DFT results

With r2SCAN-D4/SMD//B3LYP-D4, we obtain for the H₂O₂-induced oxidation in water of the Si–Ge linkage in a SiH₂(GeH₃)–GeH₃ cluster representing SiGe (3 further explicit waters, etchant at 1 mol/L, an alternative to the lowest path found, one-step oxidation) (remark: this method missed its lab check; ωB97M-V's barriers for Ge and SiGe are far above those from measured etch rates) a Gibbs energy of activation at 25 °C taken as the largest increase from the reactants or any preceding minimum of 92.7 kJ/mol.
Calculations on an In atom (bonded to 5 O; 2.59 Å from the defect) at interstitial H (charge +1; as a hydroxyl; nearest metals In at 2.6 Å, In at 2.6 Å, In at 2.6 Å, In at 3.1 Å and In at 3.5 Å) in amorphous In2O3 with LAK on r2SCAN geometries (remark: such values missed their lab check, which had only other elements; a learned potential made the glass) yield a quadrupole coupling constant C_Q of ¹¹⁵In of 174 MHz.
Calculations on Pt₂HgSe₃ (space group P3̄m1) (r2SCAN structure) with r2SCAN + Boltzmann transport with a constant mean free path (remark: this method missed its lab check; the bands' parts of the mean Hall coefficient nearly cancel, so unequal scattering could change even its sign) yield a 295 K ordinary Hall coeff. (low field, B along a, − for electrons, + for holes) of -14.9 ×10⁻¹⁰ m³/C, an ordinary weak-field Hall coefficient at 295 K with the field along the c axis (negative for electron-like carriers) of -35.5 ×10⁻¹⁰ m³/C and an orientationally averaged weak-field ordinary Hall coefficient at 295 K of -21.7 ×10⁻¹⁰ m³/C.
With LAK on r2SCAN geometries, we obtain for an In atom (neighbours O at 2.12, 2.14, 2.14, 2.14, 2.33 and 2.41 Å; nearest metal In at 3.20 Å; 3.32 Å from the defect) at interstitial H (charge 0; as H on metal; nearest metals Zn at 1.9 Å, In at 2.1 Å, In at 2.4 Å, Zn at 2.8 Å and In at 3.3 Å) in a-In–Ga–Zn–O with cation ratio In:Ga:Zn = 3:1:2 (remark: a learned potential made the glass; the structure isn't a minimum in HSE06; this form is never the stable one in HSE06) a Ns↑ − Ns↓ in the atom's PAW sphere of -0.002 electrons, a p spin population ρp inside the atom's PAW sphere of -0.002 electrons and a d-orbital spin population in the atom's PAW sphere of 0.000 electrons.